Calculated properties

When La2PtSe (space group P63/mmc) is calculated with HSE06, the density of states within about 0.4 eV of the Fermi energy is 0.488 states/eV per atom.
We ran r²SCAN on Ta4AuSiC2 (space group P-6m2) and found that its density of states within about 0.4 eV of the Fermi energy is 0.396 states/eV per atom.